formula	space group	functional	distance to the next valence band [eV]
orthorhombic Cl3Na	Pnma, #62	DFT (r2SCAN)	0.00
monoclinic CsO4PaRb2	C2/m, #12	DFT (r2SCAN)	0.49